{"formula": "AgAl", "sg": "P2/m", "xc": "PBEsol", "electron-phonon resistivity at 300 K [μΩ·cm]": 8.9}
{"formula": "Ag1 Cu3 Pt2", "sg": "P3m1", "xc": "PBEsol", "electron-phonon resistivity at 300 K [μΩ·cm]": 3.3}
{"formula": "In1 S2 Ta1", "sg": "P-6m2", "xc": "r2SCAN", "remark": "doubtful: two programs disagree under PBEsol", "electron-phonon resistivity at 300 K [μΩ·cm]": 44.3}
{"formula": "NiAs-type TiAs", "case": "[11-20]–[1-100] shear strain: +1.5%", "xc": "r2SCAN", "electron-phonon resistivity at 300 K [μΩ·cm]": 34.4}
{"formula": "In1 Lu3 N1", "sg": "Pm-3m", "case": "at the lattice parameters of Sc3InN", "xc": "PBEsol", "electron-phonon resistivity at 300 K [μΩ·cm]": 16.3}
{"formula": "TaTiN2", "sg": "P31m", "xc": "r2SCAN", "electron-phonon resistivity at 300 K [μΩ·cm]": 84.4}
{"formula": "Au1 Cu1 Mg1 Y1", "sg": "F-43m", "xc": "PBEsol", "remark": "doubtful: two programs disagree under PBEsol", "electron-phonon resistivity at 300 K [μΩ·cm]": 24.6}
{"formula": "Hf2NbVN2", "sg": "Pm", "xc": "r2SCAN", "electron-phonon resistivity at 300 K [μΩ·cm]": 47.6}
{"formula": "Mo1 Nb1 Ta1 W1", "sg": "Pmmm", "xc": "r2SCAN", "electron-phonon resistivity at 300 K [μΩ·cm]": 4.9}
{"formula": "Ge2 Si2 Ta1 V1", "sg": "Amm2", "xc": "r2SCAN", "electron-phonon resistivity at 300 K [μΩ·cm]": 12.4}
{"formula": "MgPtTe", "sg": "F-43m", "xc": "PBEsol", "electron-phonon resistivity at 300 K [μΩ·cm]": 28.8}
{"formula": "Ag2 As2 Ca1 La1", "sg": "P-3m1", "xc": "r2SCAN", "electron-phonon resistivity at 300 K [μΩ·cm]": 81.8}